{"formula": "Sc₂Se₃", "sg": "Fddd, No. 70", "xc": "r²SCAN+rVV10", "shear modulus G [GPa]": 37, "elastic modulus [GPa]": 90}
{"formula": "LaIn3S6", "sg": "P21/m", "xc": "Boltzmann equation in r²SCAN+rVV10", "wave-like tunneling fraction of the lattice thermal conductivity at 300 K from the Boltzmann transport equation with r2SCAN [%]": 18.28, "highest-to-lowest directional ratio of lattice thermal conductivity κ_l at 300 K obtained by solving the BTE with r2SCAN force constants": 1.99, "minimum principal component of κ_ph(300 K) from the BTE at the r²SCAN level [W/mK]": 1.06, "r2SCAN BTE mode-averaged phonon linewidth normalized by frequency at 300 K [%]": 3.65, "average lattice thermal conductivity at 300 K (r2SCAN+rVV10) [W/mK]": 1.55}
{"formula": "Fe₃MnNb₂(112̄0) surface", "sg": "P6₃/mmc, No. 194", "xc": "DFT (r2SCAN)", "surface energy per unit area [J/m2]": 2.6}
{"formula": "InS₃Sc", "sg": "R3m, No. 160", "case": "temperature: 300", "xc": "Boltzmann equation in r²SCAN+rVV10", "orientation-averaged phonon thermal conductivity at 300 K from r²SCAN Boltzmann transport calculations [W/mK]": 9.96, "lowest directional κ_L at 300 K (r2SCAN+vdW) [W/mK]": 2.15, "highest-to-lowest directional ratio of lattice thermal conductivity κ_l at 300 K obtained by solving the BTE with r2SCAN force constants": 6.46, "r2SCAN+vdW average phonon linewidth-to-frequency ratio at 300 K [%]": 1.2, "wave-like tunneling fraction of the lattice thermal conductivity at 300 K from the Boltzmann transport equation with r2SCAN [%]": 0.70}
{"formula": "Gd₃InO₆", "sg": "R3̄, No. 148", "xc": "Boltzmann equation in r²SCAN", "remark": "without scattering by spins", "highest-to-lowest directional ratio of lattice thermal conductivity κ_l at 300 K obtained by solving the BTE with r2SCAN force constants": 1.15, "minimum principal component of κ_ph(300 K) from the BTE at the r²SCAN level [W/mK]": 9.69, "orientation-averaged phonon thermal conductivity at 300 K from r²SCAN Boltzmann transport calculations [W/mK]": 10.64, "r²SCAN κ_l,avg at T = 300 K and grain size d = 20 nm [W/mK]": 2.98}
{"formula": "Ca7Sb3O2", "sg": "Cmmm", "xc": "vdW-DF-cx", "V/N [Å³ per atom]": 23}
{"formula": "CrF₃", "sg": "R3̄c, No. 167", "xc": "r²SCAN+U with the gap of HSE06, with independent particles", "film extinction coefficient at 365 nm": 0.00, "optical constant n of the film at a wavelength of 365 nm": 1.64}
{"formula": "Chevrel-phase Mo₃Se₄", "xc": "DFT (r2SCAN)", "formation energy from the elements [eV/atom]": -0.6}
{"formula": "InZr2Te4", "sg": "P2/m", "xc": "DFT (r2SCAN)", "V/N [Å³ per atom]": 34}
{"formula": "zinc-blende AlP", "sg": "F4̄3m, No. 216", "case": "start: r²SCAN", "xc": "G₀W₀@r²SCAN", "smallest direct quasiparticle gap from G0W0 on top of r2SCAN [eV]": 4.46, "minimum direct gap minus fundamental gap from G0W0 on top of r2SCAN [eV]": 1.81, "lab value": "smallest direct gap = 3.6 eV (cubic, 4.2 K, at Γ point)"}
{"formula": "KLaSe2", "sg": "R-3m", "xc": "DFT (r2SCAN)", "shear modulus G [GPa]": 21, "elastic modulus [GPa]": 53}
{"formula": "Se₄Ta₅", "sg": "I4/m, No. 87", "xc": "DFT (r2SCAN)", "V/N [Å³ per atom]": 19}
{"formula": "ZnSb2O4", "sg": "P42/mbc", "xc": "DFT (r2SCAN)", "lattice thermal conductivity along the a axis at 300 K from the Boltzmann transport equation with r2SCAN [W/mK]": 1.63, "component of the lattice thermal conductivity tensor along b at 300 K (DFT-r2SCAN, BTE) [W/mK]": 1.63, "lattice thermal conductivity along the c axis at 300 K (BTE, r2SCAN) [W/mK]": 2.92, "Λ at κ_cum/κ_L = 0.5 (r2SCAN phonon BTE, 300 K) [nm]": 8.6, "isotropic average of the lattice thermal conductivity tensor at 300 K without isotopic disorder (phonon Boltzmann equation, r2SCAN meta-GGA) [W/mK]": 2.08, "4ph scattering rate Γ_4ph normalised by the total rate for heat-carrying modes at 300 K (BTE with r2SCAN force constants) [%]": 23.0}
{"formula": "Ba₂O₉V₃", "sg": "P2₁, No. 4", "case": "temperature: 300", "xc": "Boltzmann equation in PET-OMat, on a structure that the potential relaxed and DFT didn't", "remark": "without scattering by spins", "average lattice thermal conductivity at 300 K from the Boltzmann transport equation with a machine-learned potential [W/mK]": 0.809, "phonon thermal conductivity in the direction of highest conductivity at 300 K from Boltzmann transport calculations with an ML potential [W/mK]": 1.04, "MLIP-BTE phonon thermal conductivity at 300 K, minimised over all directions [W/mK]": 0.62, "ratio of largest to smallest principal lattice thermal conductivity at 300 K from the phonon Boltzmann equation with a machine-learnt potential": 1.67, "κ_L,avg (300 K, isotopically pure, BTE, MLIP) [W/mK]": 0.81, "phonon thermal conductivity along a at 300 K from the BTE with MLIP force constants [W/mK]": 0.63}
{"formula": "alpha-FeO₄S", "xc": "r²SCAN+U", "shear modulus G [GPa]": 41, "elastic modulus [GPa]": 104}
{"formula": "GdMo₂O₈Tl", "sg": "Pbcn, No. 60", "xc": "derived from Berry phases for the Born charges (r²SCAN+U)", "largest principal component of the Born dynamical charge on molybdenum [e]": 5.26}
{"formula": "calcite-type InBO3", "sg": "R-3c", "xc": "DFT (r2SCAN)", "lattice thermal conductivity along the a axis at 300 K from the Boltzmann transport equation with r2SCAN [W/mK]": 16.72, "component of the lattice thermal conductivity tensor along b at 300 K (DFT-r2SCAN, BTE) [W/mK]": 16.72, "lattice thermal conductivity along the c axis at 300 K (BTE, r2SCAN) [W/mK]": 16.51, "Λ at κ_cum/κ_L = 0.5 (r2SCAN phonon BTE, 300 K) [nm]": 53.5, "isotropic average of the lattice thermal conductivity tensor at 300 K without isotopic disorder (phonon Boltzmann equation, r2SCAN meta-GGA) [W/mK]": 16.83, "4ph scattering rate Γ_4ph normalised by the total rate for heat-carrying modes at 300 K (BTE with r2SCAN force constants) [%]": 4.7}
{"formula": "Cu4MnTe4", "sg": "I-42m", "xc": "r²SCAN, from the optical spectrum", "intraband plasma frequency [eV]": 3.25}
{"formula": "CaO₆SiTe", "sg": "P312, No. 149", "case": "temperature: 300, grain: 20, mass of: Ca, mass: 137.3", "xc": "Boltzmann equation in r²SCAN, with Ca's mass set to 137.3", "average lattice thermal conductivity at 300 K for a grain size of 20 nm (BTE, r2SCAN, atomic mass of one element modified) [W/mK]": 4.17}
{"formula": "La₃O₁₂Sc₅", "sg": "Ia3̄d, No. 230", "xc": "hybrid DFT (HSE06)", "theoretical minimum direct energy gap [eV]": 5.23, "bandgap calculated with spin–orbit coupling (SOC) [eV]": 5.22, "ρ [g/cm^3]": 4.88, "formation energy ΔE_cp relative to the most competing phases [meV atom⁻¹]": 70}
{"formula": "Γ-Fe₄Zn₉(111) surface", "xc": "DFT (r2SCAN)", "surface energy per unit area [J/m2]": 1.6}
{"formula": "AgGaS₅Zn₃", "sg": "P1, No. 1", "xc": "hybrid DFT (HSE06)", "formation energy from the elements [eV/atom]": -0.8}
{"formula": "F₃La", "sg": "P6₃/mmc, No. 194", "xc": "DD-RSH-CAM with spin-orbit coupling", "theoretical E_g^dir − E_g (DD-RSH-CAM) [eV]": 0.24}
{"formula": "Ba₂S₃", "sg": "I4₁md, No. 109", "xc": "HSEsol", "net magnetization [μB per atom]": 0.0}
{"formula": "Y2SO6", "sg": "P212121", "xc": "Boltzmann equation in r²SCAN", "wave-like tunneling fraction of the lattice thermal conductivity at 300 K from the Boltzmann transport equation with r2SCAN [%]": 8.75, "highest-to-lowest directional ratio of lattice thermal conductivity κ_l at 300 K obtained by solving the BTE with r2SCAN force constants": 1.16, "lowest directional κ_L at 300 K (r2SCAN) [W/mK]": 4.19, "r2SCAN BTE mode-averaged phonon linewidth normalized by frequency at 300 K [%]": 1.77, "orientation-averaged phonon thermal conductivity at 300 K from r²SCAN Boltzmann transport calculations [W/mK]": 4.59}
{"formula": "La₃O₁₄Ti₄Y", "sg": "R3̄m, No. 166", "xc": "DFT (r2SCAN)", "maximum zone-center phonon frequency without the nonanalytic correction [cm⁻¹]": 735}
{"formula": "B₄Cr₃", "sg": "Immm, No. 71", "xc": "DFT-PBEsol", "theoretical electronic band gap [eV]": 0.0, "lab value": "band gap = 0 eV (metallic, no gap)"}
{"formula": "Ba₂FeO₄", "sg": "P2₁/c, No. 14", "xc": "DFT (r2SCAN)", "net magnetization [μB per atom]": 0.0}
{"formula": "Sc2GeTe4", "sg": "C2/m", "case": "temperature: 300", "xc": "hybrid DFT (HSE06)", "HSE06 BTE lattice thermal conductivity κ_L in the best-conducting direction at 300 K [W/mK]": 1.05, "Tr(κ_L)/3 of the isotope-pure crystal at 300 K from the phonon Boltzmann equation with HSE06 [W/mK]": 0.90, "relative contribution of four-phonon processes to the scattering of heat-carrying modes at 300 K, from the Boltzmann transport equation with HSE06 [%]": 16.3, "Λ_50 at 300 K (phonon BTE, HSE06) [nm]": 7.7, "300 K lattice thermal conductivity (LTC) along a from the Peierls–Boltzmann equation using HSE06 [W/mK]": 0.79, "lattice thermal conductivity along the b axis at 300 K from the Boltzmann transport equation with HSE06 [W/mK]": 1.05}
{"formula": "AgGaSe₄Zn₂", "sg": "I4̄2m, No. 121", "case": "gap: HSE06, wavelength: 589, thickness: 500", "xc": "r²SCAN with independent particles and HSE06's gap, at long wavelengths", "n(0) (IPA)": 2.57, "static birefringence Δn (IPA)": 0.012}
{"formula": "AlB2-type CaGa₂", "xc": "DFT (r2SCAN)", "bulk modulus B [GPa]": 50}
{"formula": "BaDy₂S₄", "sg": "I4₁/amd, No. 141", "xc": "hybrid DFT (HSE06)", "remark": "4f levels left out", "theoretical electronic band gap [eV]": 3.0}